Formula, Symmetry, System, Functional, Remark, Result
TiNdO3Cl, C2/m, -, HSE06, 4f moments left out, net spin moment 0.0 μ_B/atom
ThCu2SrS4, P2/m, -, r2SCAN, -, computed direct gap E_g^dir 2.08 eV
monoclinic zirconia, P21/c, Ag in an interstitial position, "r²SCAN, against HSE06's band edges", -, defect donor level below the conduction band edge 0.73 eV; deepest defect level measured from the nearest band edge 1.68 eV; energy of the defect's acceptor level (E_VBM = 0) 4.47 eV
TmIrGa, Pnma, -, r2SCAN, -, calculated density 13.04 g/cm3; decomposition energy ΔE_d (compound minus competing phases) -30 meV per atom; N(E_F) 0.49 per eV per atom
Pt2IrRu3Ni, Pnma, -, r2SCAN, -, K_0 291 GPa
Fe6Li3Ge4, Immm, -, r2SCAN, -, net spin moment 0.0 μ_B/atom
ordered Ge0.2Si0.8C, I-4, -, r²SCAN+rVV10, -, K_0 222 GPa
LiNaO, P4/nmm, -, EOM-CCSD, -, average optical absorption energy of the F center from EOM-CCSD 4.44 eV; lowest F-center absorption energy (EOM-CCSD) 4.15 eV; F-center band splitting (EOM-CCSD) 0.43 eV
Zn11Mg3O14, P3, -, r²SCAN+rVV10, -, K_0 148 GPa
Mo3Sc, P4/nmm, -, r2SCAN, -, net spin moment 0.0 μ_B/atom
Ag2ZnSiTe4, I-42m, face: (0 0 1), "r²SCAN+rVV10, with faces that a learned potential relaxed and DFT didn't", -, formation energy of a 5 nm nanoparticle from MLIP-relaxed slabs (no DFT relaxation) -0.063 eV per atom
AlCsOTe, Cmcm, -, r²SCAN+rVV10, -, formation energy from the elements -1.9 eV per atom